DFT results

[rev-vdW-DF2] (CH3)2NNH2* dissociation into N(CH3)2* and NH2* on O-precovered Ru(0001) (9.8 O/nm²), lateral cell area: 1.02 nm²: N-N distance in the transition state (breaking bond) = 2.29 Å, magnitude of the transition state's imaginary frequency (rigid slab) = 137 cm-1, net Bader charge on the adsorbate in the transition state = -0.06 e, zero-point correction to the forward barrier = -0.15 eV